First-principles data

Formula & Symmetry & Case & Theory & Result \\
\hline
Na3TeF & Pm-3m, cubic & temperature: 900, bands: hse06, carriers: electrons, doping: 19 & strained cells' stresses (r2SCAN+rVV10) & longitudinal modulus, as AMSET was given it 68 GPa \\
Ba3InAs3 & Pnma, orthorhombic & - & r2SCAN+rVV10 & lattice thermal conductivity in its best direction at 300 K by the Boltzmann equation in r2SCAN 2.06 W/(m K); rise in the lattice thermal conductivity in r2SCAN with dispersion forces at 300 K with one isotope of each element 0.22 % \\